First-principles data

1. MoO2Cl2* → MoO2Cl* + Cl* on Mo(110) precovered with 5.3 Cl/nm², cell cross-section 1.12 nm^2: r2SCAN+rVV10//rev-vdW-DF2 (remark: the same calculation in rev-vdW-DF2 missed its lab check on clean surfaces' barriers; the layer rearranges into a higher form than its reference, and a lower one may exist; an adsorbed state may be short-lived; it may split as it lands) activation energy (Ea) relative to the adsorbed reactant state 0.19 eV
2. formation of cyclo[CH2CH2CH2CH2CHCH]* and H* from cyclo[CH2CH2CH2CH2CH2CH]* on the Si termination of tetragonal MoSi2(112): r2SCAN+rVV10//rev-vdW-DF2 (remark: the same calculation in rev-vdW-DF2 missed its lab check) activation energy (Ea) relative to the adsorbed reactant state 1.88 eV